First-principles data

BaSrH3I (space group C2/m) / DFT (r2SCAN) / mean I-site bond distance (CN = 14): 3.717 Å